{"compound": "Si(111) capped by a monolayer of H, one on each topmost Si", "system": "etch step (*Si)SiH3 → *SiH + SiH2(g) (SiH2 leaving), A = 1.15 nm² per surface cell", "method": "r²SCAN+rVV10", "remark": "this method missed its lab check on barriers; a structure isn't fully relaxed; no saddle was found", "kinetic barrier [eV]": 2.99}
{"compound": "bare amorphous InGaZnO4", "system": "F atom (bonded to W, and to Ga of the surface) of intact adsorbed WF6, coverage 0.86 per nm²", "method": "r²SCAN ΔSCF on r²SCAN+rVV10 geometries", "remark": "not checked against measurements; one small patch, and a learned potential made the glass; partly dissociated, with a bond stretched by over 18%; a bond of the surface opens", "F 1s BE shift (reference: F attached to W in WF6 vapor) [eV]": -1.81, "initial-state F 1s chemical shift referenced to W-bonded F in the free WF6 molecule [eV]": -0.80, "electronic relaxation part of the fluorine 1s XPS shift, referenced to F attached to W in WF6 vapour [eV]": -1.01}
{"compound": "W(110) clean surface", "system": "reaction RuCp2 → Ru(C5H5)* + C5H5* (dissociative adsorption), lateral cell area of 1.13 nm²", "method": "RPBE//r²SCAN+rVV10", "remark": "not checked against measurements", "adsorption energy before reaction, E(adsorbed) − E(separated) [eV]": 0.59, "reaction energy relative to the separated reactants [eV]": -2.42}
{"compound": "[Ge(C4H3O6)(OH)3]2- in aqueous media", "system": "trigonal bipyramidal, singlet, ligand bound by 1 alcohol O and 1 carboxyl O, protonated at alcohol O; ligand, in any protonation state: L-tartrate", "method": "ωB97M-V/SMD//B3LYP-D4 with no outer waters", "IAO charge on Ge [e]": 1.71, "intrinsic atomic orbital charge on the L-tartrate ligand [e]": -2.19, "⟨q_IAO⟩ of the OH ligands [e]": -0.51, "IAO partial charge of the most positively charged hydrogen atom [e]": 0.404}